Task: estimate the DFT-r2SCAN result for aluminum oxide in #167 (corundum-type structure, in biaxial tension in (0001), equal strains in the plane, free along its normal).
Answer: Al-O bond length (most elongated bond) under a biaxial strain of 0% 1.855 Å, Al-O bond length (most elongated bond) under a biaxial strain of 0.8% 1.865 Å, Al-O bond length (most elongated bond) under a biaxial strain of 2% 1.878 Å, Al-O bond length (most elongated bond) under a biaxial strain of 4% 1.903 Å, Al-O bond length (most elongated bond) under a biaxial strain of 6% 1.929 Å and Al-O bond length (most elongated bond) under a biaxial strain of 8% 1.957 Å